Mg3PtAl3Ge2(10-10) surface (P-62m), 17.5 Å film by optB88-vdW (remark: doubtful: it includes the strain energy of another functional's geometry) → surface energy per unit area 0.93 J/m^2
NaLiZnSe2(010) surface (C2/m), 4.0 Å film by SevenNet-0 (machine-learned potential) → surface energy per unit area 0.34 J/m^2
Mg2Ag3In (P-3m1), (10-10) surface, 8.1 Å film by r²SCAN → surface energy per unit area 0.82 J/m^2
NbPdSi(10-10) surface (P-62m), 9.2 Å film by LDA (remark: doubtful: it includes the strain energy of another functional's geometry) → surface energy per unit area 2.55 J/m^2
Hf3C2N(10-10) surface (P-3m1), 11.2 Å film by PBEsol → surface energy per unit area 4.20 J/m^2
HgZn3Te4(010) surface (Cm), 8.7 Å film by MACE-MPA-0 (machine-learned potential) → surface energy per unit area 0.15 J/m^2
In3AsS2(100) surface (Immm), 7.9 Å film by r²SCAN → surface energy per unit area 0.40 J/m^2
MgAgBi(001) surface (P4/nmm), 13.7 Å film by HSE06 (remark: doubtful: it includes the strain energy of another functional's geometry) → surface energy per unit area 0.30 J/m^2
KAg2VO4(100) surface (I-42m), 5.8 Å film by LDA (remark: doubtful: it includes the strain energy of another functional's geometry) → surface energy per unit area 0.48 J/m^2
vacancy-ordered double perovskite K2TiCl6 (Fm-3m), (111) surface, 22.5 Å film by HSE06 → surface energy per unit area 0.05 J/m^2
Ba8Ca(101) surface (I4/mmm), 11.2 Å film by MS-B86bl (remark: doubtful: it includes the strain energy of another functional's geometry) → surface energy per unit area 0.35 J/m^2
CeTeCl(100) surface (P4/nmm), 4.4 Å film by MACE-MPA-0 (machine-learned potential) → surface energy per unit area 0.18 J/m^2
Pb3S2Se(010) surface (C2/c), 19.0 Å film by r2SCAN+rVV10 (remark: doubtful: it includes the strain energy of another functional's geometry) → surface energy per unit area 0.58 J/m^2
Sc6NiZn5(010) surface (Cmmm), 6.9 Å film by HISS (remark: doubtful: it includes the strain energy of another functional's geometry) → surface energy per unit area 1.57 J/m^2
Ba5Ag(110) surface (P4/mmm), 8.8 Å film by HSE06 (remark: doubtful: it includes the strain energy of another functional's geometry) → surface energy per unit area 0.30 J/m^2
Pt4NiCu5(110) surface (C2/m), 10.9 Å film by PBEsol → surface energy per unit area 2.28 J/m^2